We ran r2SCAN shifted to the HSE06 gap on SrPtRhO$_6$ in P312, no. 149 and found that its ordinary refractive index at 589 nm is 1.91 and its n$_c$(589 nm) is 2.38.

We ran r2SCAN+rVV10 shifted to the HSE06 gap on LiBiUS$_4$ in Imma, no. 74 and found that its refractive index at 589 nm for light polarized along a is 2.63, its index of refraction along b at a wavelength of 589 nm is 2.47 and its n$_c$(589 nm) is 2.51.

We ran r2SCAN shifted to the HSE06 gap on Rb$_4$MgH$_6$ in P4/mnc, no. 128 and found that its ordinary refractive index at 589 nm is 1.69 and its n$_c$(589 nm) is 1.67.

When AgPa$_2$NbO$_8$ in I$\bar{4}$, no. 82 is calculated with r2SCAN shifted to the HSE06 gap, the ordinary refractive index at 589 nm is 2.36 and the n$_c$(589 nm) is 2.38.

We ran r2SCAN shifted to the HSE06 gap on Rb2Na2CmO4 in C2/m and found that its principal refractive index at 589 nm (22° from a) is 1.78, its refractive index at 589 nm in a direction 17° from the b axis is 1.80 and its index of refraction at 589 nm for light polarized 60° from the c-axis is 2.03.

When Rb$_3$Ba$_2$UO$_6$ in C2/m, no. 12 is calculated with r2SCAN+U shifted to the HSE06 gap, the refractive index along c* at a wavelength of 589 nm is 1.84, the refractive index at 589 nm for light polarized along a is 1.89 and the index of refraction along b at a wavelength of 589 nm is 1.90.

We ran r2SCAN+rVV10 shifted to the HSE06 gap on CuClF$_4$ in P2/c, no. 13 and found that its index of refraction at 589 nm for light polarized 29° from the c-axis is 0.24, its index of refraction along b at a wavelength of 589 nm is 0.19 and its principal refractive index at 589 nm (49° from a) is 2.10.

We ran r2SCAN+rVV10 shifted to the HSE06 gap on CsRbSiTe$_2$S in C2/m, no. 12 and found that its index of refraction along b at a wavelength of 589 nm is 2.02, its index of refraction at 589 nm for light polarized 57° from the c-axis is 2.20 and its principal refractive index at 589 nm (22° from a) is 2.36.